Computed values

BiInSe3, sheet by DFT-HSE06 → electron affinity (EA) 4.97 eV
(11-20)-oriented Al₃SbAs₂ surface in No. 156, 6.3 Å thin film by WC → electron affinity (EA) 4.89 eV
AlPO4 in I-4, (100) surface, 5.1 Å film by HSE06@PBE → electron affinity (EA) 2.20 eV
gallium(II) sulfide (GaS) in No. 166, two-dimensional crystal, number of layers: 2 by PBE+D3(BJ) → electron affinity (EA) 3.96 eV
(100)-oriented In₂AlAs₃ surface in No. 44, 8.4 Å thin film by DFT (LDA) → electron affinity (EA) 4.03 eV
Sb₂Se₂Te in No. 160, two-dimensional crystal, number of layers: 2 by rev-vdW-DF2 (remark: doubtful) → electron affinity (EA) 5.35 eV
(010)-oriented ordered Al₀.₅Ga₀.₅As surface in No. 8, 17.9 Å thin film by PW91 → electron affinity (EA) 3.88 eV
ordered SnS₁.₇₅Se₀.₂₅ in No. 8, two-dimensional crystal, 1-layer slab by HSE06@PBE (remark: doubtful) → electron affinity (EA) 5.00 eV
trigonal Te in P3121, (0001) surface, 6.0 Å film by DFT-PBE → electron affinity (EA) 5.11 eV [experiment: Te (P3121): electron affinity 4.44 eV (298 K)]
BiSb₃Se₂Te₄ in No. 8, two-dimensional crystal, number of layers: 2 by r2SCAN+D3(BJ) (remark: doubtful) → electron affinity (EA) 4.35 eV
Ga₃P₃H₂ in No. 160, two-dimensional crystal, 1-layer slab by DFT (LDA) (remark: doubtful) → electron affinity (EA) 2.29 eV
PbSnO₂ in No. 129, two-dimensional crystal, number of layers: 4 by PBE+D3(BJ) → electron affinity (EA) 3.93 eV